Computed values

Within r²SCAN, V2W3Mo2 (C2/m) is found to have a 3d-projected local density of states at the Fermi level per eV per vanadium atom of 0.59, a 5d-projected local density of states at the Fermi level per eV per tungsten atom of 0.29 and a 4d-projected local density of states at the Fermi level per eV per molybdenum atom of 0.27.

CaPt4Ga6 (P-6m2) was studied in r²SCAN, where its shortest Pt–Ga distance equals 2.54 Å and its shortest Ca–Ga distance equals 3.17 Å.